Computed values

r2SCAN+rVV10 gives LaGeBr [R-3m] a crystallographic density D_x of 5.52 g/cc, a formation energy ΔE_cp relative to the most competing phases of 58 meV atom⁻¹, a cohesive energy (E_coh) of 4.74 eV/atom and a density of states at the Fermi level of 0.36 per eV per atom.

r2SCAN gives LuPaO4 [I41/amd] a high-frequency dielectric constant ε_∞ of 5.09, a frequency of the lowest-lying optic mode at the zone centre of 111 cm⁻¹ and a maximum zone-center phonon frequency with LO-TO splitting of 674 cm⁻¹.

VASP (r2SCAN) gives Ga-doped Si (4×10¹³ cm⁻³) under +0.6% strain a dopant ionization energy of 39.3 meV and an RMS radius of 2.68 nm.

r2SCAN gives A15 Nb3Si [Pm-3n] an enthalpy of formation of -0.41 eV/atom.

r2SCAN gives the cesium bismuth cobalt oxide CsBiCo2O6 [R-3] an enthalpy of formation of -1.32 eV/atom.

HSE (32% exact exchange) predicts that the Se dopant in Al48N48 under an applied strain of +1.3% has a formation energy relative to the unstrained binary compounds of 0 meV per cation.

HSE06, with the vacuum from r2SCAN+rVV10 gives SnGeS2(010) [Pmc2_1] a HSE06-calculated ionization energy (IE) of 4.75 eV and an electron affinity χ of the lowest-energy surface calculated with HSE06 of 3.40 eV.

NEVPT2 predicts that the lithium magnesium tantalum oxide LiMg5TaO8 [Immm] (ion: Ni2+, site: Mg) has a Ni²⁺ ³A_2 → ³T_2 transition energy of 1.11 eV, an E(³T_1(F)) of Ni²⁺ of 1.91 eV and a Ni²⁺ ³A_2 → ³T_1(P) transition energy of 3.48 eV.